Task: estimate the PBEsol result for tetragonal tantalum molybdenum nitride TaMoN [P4/nmm] (+2% uniaxial strain along [001], other dimensions held).
Answer: optical reflectivity at a wavelength of 589 nm 46.76 %, n at 589 nm 3.415, imaginary refractive index (589 nm) 2.483, n at 193 nm 1.411 and imaginary refractive index (193 nm) 2.253

Task: estimate the PBEsol result for tetragonal Y-Co-In compound YCoIn5 [P4/mmm].
Answer: optical reflectivity at a wavelength of 589 nm 64.56 %, n at 589 nm 3.989, imaginary refractive index (589 nm) 4.487, n at 193 nm 0.769 and imaginary refractive index (193 nm) 2.275

Q: What does DSH give for magnesium aluminium oxide spinel [Fd-3m] (-0.75% uniaxial strain along [111])?
A: The optical reflectivity at a wavelength of 589 nm is 5.080 %, the n at 589 nm is 1.582, the imaginary refractive index (589 nm) is 0.000, the n at 193 nm is 1.670 and the imaginary refractive index (193 nm) is 0.000.
In the lab, unstrained MgAl2O4 (spinel, Fd-3m) shows a refractive index of 1.71 (at 589 nm, natural gem).

Task: estimate the PBEsol result for trigonal iron rhodium germanide Fe2Rh3Ge [P-3m1] (remark: doubtful: two programs disagree under PBEsol).
Answer: optical reflectivity at a wavelength of 589 nm 55.19 %, n at 589 nm 3.231, imaginary refractive index (589 nm) 3.308 and imaginary refractive index (193 nm) 1.801

Q: What does PBEsol give for tetragonal Pd-Au-In compound Pd12AuIn3 [P4/mmm]?
A: The optical reflectivity at a wavelength of 589 nm is 61.78 %, the n at 589 nm is 2.448, the imaginary refractive index (589 nm) is 3.706, the n at 193 nm is 1.317 and the imaginary refractive index (193 nm) is 1.460.

Q: What does rev-vdW-DF2 give for trigonal hafnium niobium platinum sulfide HfNbPtS6 [P3m1] (-1% uniaxial strain along [11-20])?
A: The optical reflectivity at a wavelength of 589 nm is 43.22 %, the n at 589 nm is 3.897, the imaginary refractive index (589 nm) is 1.863, the n at 193 nm is 2.065 and the imaginary refractive index (193 nm) is 1.693.

Q: What does PBEsol give for tetragonal Au-Al compound Au3Al [I4/mmm] (on the lattice of Pd3Al)?
A: The optical reflectivity at a wavelength of 589 nm is 61.61 %, the n at 589 nm is 1.497, the imaginary refractive index (589 nm) is 3.060, the n at 193 nm is 1.675 and the imaginary refractive index (193 nm) is 1.389.

Q: What does PBEsol give for tetragonal Ga5N3As2 [I4/mmm]?
A: The optical reflectivity at a wavelength of 589 nm is 49.81 %, the n at 589 nm is 2.955, the imaginary refractive index (589 nm) is 2.813 and the n at 193 nm is 1.397.

Task: estimate the vdW-DF2 result for stannite SnHgCu2Se4 [I-42m] (-1.2% biaxial strain in the (001) plane).
Answer: optical reflectivity at a wavelength of 589 nm 31.33 %, n at 589 nm 2.880, imaginary refractive index (589 nm) 1.312, n at 193 nm 1.851 and imaginary refractive index (193 nm) 1.954

Q: What does HSE06+BSE give for tetragonal GeHfO3 [P4mm]?
A: The optical reflectivity at a wavelength of 589 nm is 18.58 % and the n at 589 nm is 2.515.

Task: estimate the PBEsol result for rhombohedral SbNiF6 [R-3] (at 1.5 GPa).
Answer: optical reflectivity at a wavelength of 589 nm 37.41 %, n at 589 nm 1.073, imaginary refractive index (589 nm) 1.600, n at 193 nm 1.384 and imaginary refractive index (193 nm) 0.577

Q: What does MS1 give for orthorhombic Co-Pt-Pd-Ni compound Co3Pt2PdNi2 [Pmmm] (+2.4% uniaxial strain along [001])?
A: The optical reflectivity at a wavelength of 589 nm is 64.64 %, the n at 589 nm is 2.785, the imaginary refractive index (589 nm) is 4.144, the n at 193 nm is 1.244 and the imaginary refractive index (193 nm) is 1.744.